Simulation summary

According to r²SCAN, Ni<sub>3</sub>SrGe<sub>2</sub> (P6<sub>3</sub>/mmc) has a states at the Fermi level per eV per atom of its element (Sr 4d) of 0.28, a states at the Fermi level per eV per atom of its element (Ni 3d) of 0.51, a states at the Fermi level per eV per atom of its element (Ge 4s) of 0.032 and a states at the Fermi level per eV per atom of its element (Ge 4p) of 0.25.
According to r²SCAN, CaAg2SbS4 (I-4m2) has a states at the Fermi level per eV per atom of its element (Ag 4d) of 0.26, a states at the Fermi level per eV per atom of its element (Ca 3d) of 0.050, a states at the Fermi level per eV per atom of its element (Sb 5s) of 0.20, a states at the Fermi level per eV per atom of its element (Sb 5p) of 0.22 and a states at the Fermi level per eV per atom of its element (S 3p) of 0.42.
At the r²SCAN level, InLa<sub>6</sub>Ge<sub>2</sub>S<sub>14</sub> (P3) shows a states at the Fermi level per eV per atom of its element (S 3p) of 0.097.
According to r²SCAN, Ti3Fe8Pt (P3m1) has a states at the Fermi level per eV per atom of its element (Ti 3d) of 0.79, a states at the Fermi level per eV per atom of its element (Fe 3d) of 0.59 and a states at the Fermi level per eV per atom of its element (Pt 5d) of 0.44.
According to r²SCAN, MgCuAg14 (Amm2) has a states at the Fermi level per eV per atom of its element (Cu 3d) of 0.084 and a states at the Fermi level per eV per atom of its element (Ag 4d) of 0.042.
According to r²SCAN, RhLuGe (Pnma) has a states at the Fermi level per eV per atom of its element (Lu 5d) of 0.37, a states at the Fermi level per eV per atom of its element (Lu 4f) of 0.002, a states at the Fermi level per eV per atom of its element (Rh 4d) of 0.33, a states at the Fermi level per eV per atom of its element (Ge 4s) of 0.021 and a states at the Fermi level per eV per atom of its element (Ge 4p) of 0.25.
At the r²SCAN level, TiCaAs (P4/nmm) shows a states at the Fermi level per eV per atom of its element (Ca 3d) of 0.063, a states at the Fermi level per eV per atom of its element (Ti 3d) of 0.28, a states at the Fermi level per eV per atom of its element (As 4s) of 0.001 and a states at the Fermi level per eV per atom of its element (As 4p) of 0.013.
At the r²SCAN level, In<sub>5</sub>LaBa<sub>4</sub> (P4/mmm) shows a states at the Fermi level per eV per atom of its element (Ba 5d) of 0.41, a states at the Fermi level per eV per atom of its element (La 5d) of 0.68, a states at the Fermi level per eV per atom of its element (La 4f) of 0.087, a states at the Fermi level per eV per atom of its element (In 5s) of 0.046 and a states at the Fermi level per eV per atom of its element (In 5p) of 0.55.
At the r²SCAN level, CuK<sub>3</sub>F<sub>7</sub> (P4/mbm) shows a states at the Fermi level per eV per atom of its element (Cu 3d) of 1.25 and a states at the Fermi level per eV per atom of its element (F 2p) of 0.76.
According to r²SCAN, SnAu<sub>2</sub>Ge (R-3m) has a states at the Fermi level per eV per atom of its element (Au 5d) of 0.11, a states at the Fermi level per eV per atom of its element (Sn 5s) of 0.093, a states at the Fermi level per eV per atom of its element (Sn 5p) of 0.52, a states at the Fermi level per eV per atom of its element (Ge 4s) of 0.054 and a states at the Fermi level per eV per atom of its element (Ge 4p) of 0.70.
At the r²SCAN+U level, FePO<sub>4</sub>F (C2/c) shows a states at the Fermi level per eV per atom of its element (Fe 3d) of 0.12, a states at the Fermi level per eV per atom of its element (P 3p) of 0.003, a states at the Fermi level per eV per atom of its element (O 2p) of 0.39 and a states at the Fermi level per eV per atom of its element (F 2p) of 0.082.
According to r²SCAN, TaIrZn (Cmcm) has a states at the Fermi level per eV per atom of its element (Ta 5d) of 0.63, a states at the Fermi level per eV per atom of its element (Ir 5d) of 0.29 and a states at the Fermi level per eV per atom of its element (Zn 3d) of 0.010.
At the r²SCAN level, Ru<sub>2</sub>ThSiC (Cmcm) shows a states at the Fermi level per eV per atom of its element (Th 6d) of 0.30, a states at the Fermi level per eV per atom of its element (Th 5f) of 0.13, a states at the Fermi level per eV per atom of its element (Ru 4d) of 0.50, a states at the Fermi level per eV per atom of its element (Si 3p) of 0.14 and a states at the Fermi level per eV per atom of its element (C 2p) of 0.13.
According to r²SCAN, Pt<sub>6</sub>Pd<sub>6</sub>Ca (Immm) has a states at the Fermi level per eV per atom of its element (Ca 3d) of 0.10, a states at the Fermi level per eV per atom of its element (Pd 4d) of 0.99 and a states at the Fermi level per eV per atom of its element (Pt 5d) of 1.13.
At the r²SCAN level, Zn<sub>3</sub>Cu<sub>7</sub>La<sub>2</sub> (P2/m) shows a states at the Fermi level per eV per atom of its element (La 5d) of 1.48, a states at the Fermi level per eV per atom of its element (La 4f) of 0.094, a states at the Fermi level per eV per atom of its element (Cu 3d) of 0.13 and a states at the Fermi level per eV per atom of its element (Zn 3d) of 0.013.
At the r²SCAN level, Al<sub>24</sub>Pd<sub>9</sub>Mg<sub>4</sub> (P-1) shows a states at the Fermi level per eV per atom of its element (Pd 4d) of 0.092 and a states at the Fermi level per eV per atom of its element (Al 3p) of 0.24.